DFT results

| formula | case | method | remark | Gibbs free energy barrier at 25 °C (largest rise from the reactants or any preceding minimum) [kJ mol⁻¹] | log10 of the per-bond transition state theory rate in s⁻¹ at 25 °C with 1 M preformed etchant complex |
|---|---|---|---|---|---|
| aqueous oxidation of the Si-Si bond of SiH(OSiH3)2-SiH3 (a cluster model of silicon's native oxide) by H2SO5 | microsolvated by 3 additional waters, 1 M etchant with its components preassociated, oxidation in a single step | r2SCAN-D4/SMD//B3LYP-D4 | this method missed its lab check | 82.4 | -1.6 |